{"compound": "the gas-phase dissociative electron attachment e⁻ + SiF3(NHMe) → SiF2(NHMe)⁻ + F", "method": "CCSD(T)//ωB97X-D3(BJ)", "remark": "not checked against measurements", "thermodynamic threshold (T = 0 K) [eV]": 5.35}
{"compound": "(101) surface of α-cristobalite SiO2 bearing 2.4 trimethylsiloxy and 2.4 OH groups per nm²", "system": "etch step (*O)Si(CH3)3 + HCl(g) → *OH + SiCl(CH3)3(g) (HCl breaking the last Si-O back bond), 1.63 nm^2 surface supercell", "method": "rev-vdW-DF2//r²SCAN+rVV10", "remark": "r2SCAN+rVV10 missed its lab check on barriers", "intrinsic barrier from the adsorbed state [eV]": 1.69, "TS energy relative to separated reactants [eV]": 1.25, "reverse activation energy from the adsorbed products [eV]": 1.80}
{"compound": "amorphous indium-zinc oxide (1:3 In:Zn)", "system": "In atom (neighbours O at 2.07, 2.14, 2.15, 2.18 and 2.28 Å; H at 2.30 Å; nearest metal Zn at 2.97 Å; 2.3 Å from the defect) at an O vacancy holding two H (charge +1; as two H on metals; the missing O was bonded to 1 In and 3 Zn; nearest metals Zn at 1.9 Å, Zn at 2.1 Å, Zn at 2.2 Å, In at 2.4 Å and Zn at 3.0 Å)", "method": "LAK on r²SCAN geometries", "remark": "a learned potential made the glass; the structure isn't a minimum in HSE06; the isotropic part lacks core polarization; this form is never the stable one in HSE06", "¹¹⁵In isotropic hyperfine coupling constant [MHz]": -22.2, "principal value of A(¹¹⁵In) with the smallest magnitude [MHz]": -17.4, "¹¹⁵In hyperfine coupling tensor principal component (intermediate in magnitude) [MHz]": -24.3, "¹¹⁵In hyperfine interaction along the principal axis of strongest coupling [MHz]": -25.0}
{"compound": "gas-phase dissociative electron attachment e⁻ + Ir(Me-amd)(CO) → Ir(CO)⁻ + Me-amd", "system": "Me-amd: N,N'-dimethylacetamidinato", "method": "ωB97M-V//ωB97X-D3(BJ)", "remark": "not checked against measurements", "thermodynamic threshold (T = 0 K) [eV]": 2.55}
{"compound": "amorphous 3:1:1 indium-gallium-zinc oxide", "system": "O atom (bonded to 4 In; 3.00 Å from the defect) at an O vacancy holding two H (charge 0; as two H on metals; the missing O was bonded to 2 In and 2 Zn; nearest metals Zn at 1.9 Å, In at 2.2 Å, Zn at 2.5 Å, In at 2.5 Å and Zn at 3.0 Å)", "method": "r2SCAN", "remark": "such values missed their lab check; a learned potential made the glass", "¹⁷O NMR quadrupolar coupling parameter C_Q [MHz]": 1.54, "quadrupolar asymmetry parameter ηQ": 0.39}
{"compound": "wurtzite GaN with 25% Fe on the cation sublattice", "system": "σ = 0, single SQS configuration, Ga36Fe12N48", "method": "HSE06", "remark": "not checked against measurements; an electronic state is unsure", "longitudinal sound velocity v33^D [km/s]": 7.90}
{"compound": "Mo", "space_group": "Im-3m, no. 229", "system": "fully relaxed (123)[-1-11] shear deformation", "method": "r2SCAN", "strain along the plane normal under 1.4% shear [%]": -0.1, "strain along the plane normal under 3.5% shear [%]": -0.2, "strain along the plane normal under 7% shear [%]": -0.2, "strain along the plane normal under 10.5% shear [%]": 0.0, "strain along the plane normal under 14% shear [%]": 0.3, "strain along the plane normal under 17.5% shear [%]": 0.8}
{"compound": "CoSi(100) slab with one Sb atom substituted at the Co site 0.9 Å below its Co/Si-terminated surface", "system": "relaxed Sb position: off-site", "method": "rev-vdW-DF2", "remark": "this method missed its lab check on pure metals; reference state: metastable, as a structure with a displaced host atom lies over 1 eV lower", "seg. energy (ref. like site at depth 4.3 Å, negative favors this site) [eV]": -5.27}
{"compound": "aqueous conversion of [SbCl3(H2O)] (seesaw, singlet) to [SbCl3] (trigonal pyramidal, singlet)", "system": "balanced with H2O(l)", "method": "ωB97M-V/SMD//B3LYP-D4 with no outer waters", "remark": "not checked against measurements", "standard free energy change ΔG° at 25 °C [kJ/mol]": -2.2}
{"compound": "bare m-HfO2(-111) surface", "system": "C atom (bonded to 2 H, N and C; one of 3 alike) of intact adsorbed Hf(NEtMe)4, areal coverage of 0.76 per square nanometer", "method": "r²SCAN+rVV10", "r(C-H) [Å]": 1.10, "r(C-N) [Å]": 1.46, "bonded C–C distance [Å]": 1.53, "height along the surface normal, measured from the adsorbate-free slab's topmost heavy atom [Å]": 4.0}
{"compound": "low-density a-InGaZnO4 model with ρ = 5.24 g·cm⁻³", "system": "O atom (bonded to 1 In, 1 Ga and 1 Zn; 2.79 Å from the defect) at an O vacancy holding one H (charge +1; as H on metal; the missing O was bonded to 2 Ga and 2 Zn; nearest metals Ga at 1.8 Å, Ga at 1.9 Å, Zn at 2.6 Å, Zn at 3.3 Å and Zn at 3.6 Å)", "method": "r2SCAN", "remark": "not checked against measurements; a learned potential made the glass; without the cell's charged background, about 0.2 eV higher per unit of positive charge; with the core hole its sign may differ", "O 1s XPS binding energy shift (initial-state approximation) referenced to the mean of all O sites in the defect-free film [eV]": 0.24, "O 1s binding energy shift in the initial-state approximation, relative to the same atom without the defect [eV]": 0.14}
{"compound": "aqueous complexation reaction [Ga(H2O)6]3+ + N2H4 = [Ga(N2H5)(OH)(H2O)4]3+ + H2O", "system": "ligand, in any protonation state: hydrazine", "method": "ωB97M-V/SMD//B3LYP-D4 with 12 explicit outer waters plus a DLPNO-CCSD(T) correction found without them", "remark": "the same calculation in ωB97M-V/SMD missed its lab check; the method's mean absolute error on like measurements is 2.3 log units", "log10 K_assoc at T = 25 °C": 1.7}
{"compound": "In vacancy decorated with 3 H atoms near the amorphous HfO2/amorphous In3GaZn2O8 interface", "system": "a-In3GaZn2O8 side of interface 1, d = 3.2 Å", "method": "HSE06", "remark": "one site in one model; not checked against measurements", "passivation reaction energy referenced to H2 molecules, with the Fermi level at mid-gap of amorphous In3GaZn2O8 (negative = exothermic) [eV]": -6.48}
{"compound": "gaseous GaMe(iBu)", "system": "name: isobutyl(methyl)gallium", "method": "ωB97X-D3(BJ)", "minimum Ga–C distance between central atom and ligand [Å]": 1.995, "longest Ga–C distance from the central atom to a ligand [Å]": 2.002, "C–Ga–C angle [deg]": 118}
{"compound": "wurtzite Al0.83Sc0.17N with 4.17% Lu on the cation sublattice", "system": "σ = 0, single SQS configuration, Al38Sc8Lu2N48", "method": "r2SCAN", "remark": "the same calculation in r2SCAN+rVV10 missed its lab check", "optical dielectric constant normal to the c-axis": 4.70, "ε∞ (E ∥ c)": 4.88}
{"compound": "SO2 on clean RuAl(110)", "system": "molecularly adsorbed at 1.00 per nm²", "method": "r²SCAN+rVV10", "remark": "this method missed its lab check", "adsorption energy E_ads (negative = exothermic) [eV]": -2.59}